DFT results

* NaCaLuF$_{6}$ [#143]: a search for other structures (r2SCAN, from learned potentials' guesses) ΔE from this crystal to the lowest-energy alternative found by structure search -2 meV per atom
* Sr$_{2}$Zn$_{3}$ [#63]: a search for other structures (r2SCAN, from learned potentials' guesses) ΔE from this crystal to the lowest-energy alternative found by structure search -15 meV per atom